First-principles data

Crystal & Space group & Method & Remark & Result \\
\hline
Hf$_{3}$S$_{4}$SeTe & P3m1, no. 156 & r2SCAN-L & - & DOS near E$_{F}$ (about ±0.2 eV) 0.196 states/eV per atom \\
La$_{3}$Pd$_{4}$Si$_{4}$ & Immm, no. 71 & TM & doubtful: it includes the strain energy of another functional's geometry & formation enthalpy -0.95 eV per atom \\